zinc-blende SiGe (F-43m), +0.8% biaxial strain in the (001) plane | optB88-vdW | calculated bandgap energy: 0.60 eV; vs measured: Si0.5Ge0.5 (alloy, amorphous): optical gap 1.45 eV (film, hydrogenated a-Si,Ge:H, about 50 at.% Ge, glow discharge, Tauc plot)
InGa2AlSb4 (Cm) | WC | calculated bandgap energy: 0.00 eV
GeSe2, nanosheet, +1.6% in-plane biaxial strain | GGA-PBEsol (remark: doubtful: the gap is so narrow that the bands may be crossed or inverted) | calculated bandgap energy: 0.02 eV
orthorhombic MgPb2SSe2 (Immm, orthorhombic) | AM05 | calculated bandgap energy: 0.78 eV